Simulation summary

compound & symmetry & case & theory & result & measured \\
\hline
tetragonal CuMn$_{2}$O$_{3}$ & I4/mmm, #139 & - & SevenNet-0 (machine-learned potential) & lowest Γ-point phonon frequency excluding acoustic modes (imaginary reported as negative) 86.49 1/cm & - \\
tetragonal TiHfCN & P4/mmm, #123 & +2% (001) biaxial strain, out-of-plane dimension fixed & PET-OMat-S (machine-learned potential) & lowest Γ-point phonon frequency excluding acoustic modes (imaginary reported as negative) 207.7 1/cm & - \\
tetragonal ordered Hf$_{0.5}$Zr$_{0.5}$O$_{2}$ & P-4m2, #115 & -0.75% biaxial strain parallel to (001) & PET-OMat-S (machine-learned potential) & lowest Γ-point phonon frequency excluding acoustic modes (imaginary reported as negative) 84.71 1/cm & - \\
hexagonal LuAlO$_{3}$ & P6$_{3}$/mmc, #194 & - & PBEsol & lowest Γ-point phonon frequency excluding acoustic modes (imaginary reported as negative) 79.22 1/cm; average high-frequency dielectric constant 3.901; long-wavelength index of refraction (isotropic average) 1.975; Δn (n$_{e}$ − n$_{o}$) -0.057 & LuAlO3 (Pnma): refractive index = 1.94 (298 K, Ce-activated) \\